With OFR2, we obtain for Ru10SiGe in C2/m (remark: doubtful: it includes the strain energy of another functional's geometry) an E_mix (ref. Ru₅Si and Ru₅Ge, both Cmmm) of 1.595 meV per atom.